DFT results

crystal; space group; method; remark; result
C₉H₁₀ClNO₅S; P1̄; r2SCAN+rVV10; -; "magnitude of the S quadrupole coupling constant 34.3 MHz; highest S NQR frequency 17.7 MHz; EFG V_zz (Cl) 37.0 ×10²¹ V/m²; η_Q(Cl) 0.22; magnitude of the Cl quadrupole coupling constant 73.1 MHz; highest Cl NQR frequency 36.8 MHz"
Ir₃PtB₃ (iridium platinum boride); R3̄; r2SCAN; -; worst-axis ρ_0λ 42.7 ×10⁻¹⁶ Ω m²
La₃Ga₂CrO₉ (lanthanum gallium chromium oxide); P3̄m1; r2SCAN+U; -; "distance to the convex hull 42 meV per atom; density 7.14 g/cm3"
BaMg₂Al₂N₄ (barium magnesium aluminum nitride); Cm; r2SCAN; -; average electron effective mass 0.67 m_0
Ca-Y-Rh-Sn compound CaYRh₄Sn₂; P6̄m2; r2SCAN; -; "yttrium 4d occupation number per atom 1.9; DOS-weighted average of E − E_F over occupied Y 4d states -2.57 eV; rhodium 4d occupation number per atom 8.6; DOS-weighted average of E − E_F over occupied Rh 4d states -2.10 eV; tin 5s occupation number per atom 1.4; DOS-weighted average of E − E_F over occupied Sn 5s states -8.06 eV"
Mn-Ga-Al compound MnGaAl; Amm2; r2SCAN; metallic, and in good metals electrons carry most of the heat; "Pugh's ductility index (B/G) 1.42; P-wave velocity V_P 5.92 km/s; speed of sound (transverse waves) 3.57 km/s; mean sound velocity v_m 3.95 km/s; Debye characteristic temperature 464 K; κ_ph,min 1.1 W/(m K)"
BaSr7Mn2Ti6O24; Amm2; r2SCAN+U; -; "average QTAIM charge of Ba 1.56 e; average QTAIM charge of Sr 1.63 e; average QTAIM charge of Mn 2.02 e; average QTAIM charge of Ti 2.37 e; average QTAIM charge of O -1.30 e"
Ca3MgTe4; Cmmm; r2SCAN+rVV10; -; "computed volume deformation potential of the minimum direct band gap 2.86 eV; B 43.8 GPa"
Bi₆VO₁₂ (bismuth vanadium oxide); R3̄; r2SCAN; -; "plasma energy 1.59 eV; v_F,rms 1.76 ×10⁵ m/s; product of resistivity and mean free path 39.6 ×10⁻¹⁶ Ω m²; minimum plasma frequency 0.93 eV; max. plasma freq. 1.83 eV; resistivity scaling figure of merit ρλ for the best axis 31.1 ×10⁻¹⁶ Ω m²"
Ta-Pd compound Ta₅Pd₂; I4/mmm; r2SCAN; -; N(E_F) 0.79 per eV per atom
N₂Np₂Se; P3̄m1; r2SCAN; -; Np-site μ_spin magnitude (incl. SOC) 2.35 Bohr magnetons
Ni₉In₂Sb (nickel indium antimonide); P4/mmm; r2SCAN; -; "volume dependence of the magnetic moment, ∂ln m/∂ln V 2.62; B 178 GPa"
Ba2MgRh4Sn3; P-4m2; r2SCAN; -; D(E_F) with spin-orbit interaction 0.46 per eV per atom
ZrMn6Ga6; Imm2; r2SCAN; -; "plasma energy 1.58 eV; v_F,rms 2.01 ×10⁵ m/s; product of resistivity and mean free path 42.9 ×10⁻¹⁶ Ω m²; minimum plasma frequency 1.28 eV; max. plasma freq. 1.82 eV; resistivity scaling figure of merit ρλ for the best axis 34.7 ×10⁻¹⁶ Ω m²"
scheelite-type CaMoO4; I41/a; r2SCAN shifted to the HSE06 gap; -; "threshold energy for direct absorption of 1 per micrometer 5.13 eV; computed absorption onset relative to the band gap 0.25 eV; threshold energy for direct absorption of 10 per micrometer 5.40 eV; direct optical absorption coefficient α at λ = 589 nm 0.00 per μm; ideal solar cell efficiency η (thickness L = 0.5 μm, direct absorption) 0.0 %"
La2RuIr3Sb4; P-4m2; r2SCAN; -; cell volume per atom 21.8 Å^3/atom
Na₂USnSe₄ (sodium uranium tin selenide); P2/m; HSE06; -; computed smallest direct band-gap energy E_g,dir 1.53 eV
TiV; P4/nmm; r2SCAN; -; "reflectivity at 450 nm 47 %; reflectivity at 550 nm 49 %; reflectivity at 633 nm 48 %; reflectivity at 650 nm 48 %"
Cs₃La₂NpS₆ (cesium lanthanum neptunium sulfide); C2/m; r2SCAN+rVV10; -; "average QTAIM charge of Cs 0.79 e; average QTAIM charge of La 1.92 e; average QTAIM charge of Np 1.91 e; average QTAIM charge of S -1.35 e"
RbPu₂Br₆ (rubidium plutonium bromide); P3̄1m; r2SCAN+U; -; "distance to the convex hull 0.0 meV per atom; density 4.68 g/cm3"
NiTa3S6; P6322; r2SCAN; -; "largest local spin moment inside an integration sphere 1.19 Bohr magnetons; splitting between spin-up and spin-down bands averaged over the top 1 eV of filled states 0.027 eV; average spin splitting within 1 eV above the conduction band minimum 0.012 eV; maximum spin polarisation of the current 0.0 %; energy of the most stable non-altermagnetic spin configuration with respect to the most stable altermagnetic one 4.9 meV per magnetic atom"
Ba₆BiPSb₂; P2₁/c; r2SCAN+rVV10; -; bulk modulus 25 GPa
Ag₂Se₃Te; Cc; r2SCAN+rVV10; -; "silver 4d occupation number per atom 9.8; DOS-weighted average of E − E_F over occupied Ag 4d states -3.98 eV; tellurium 5s occupation number per atom 1.9; DOS-weighted average of E − E_F over occupied Te 5s states -12.20 eV; tellurium 5p occupation number per atom 3.4; selenium 4p occupation number per atom 4.6"
H₄HgP₂; Cc; r2SCAN; -; ΔE_f 0.02 eV atom⁻¹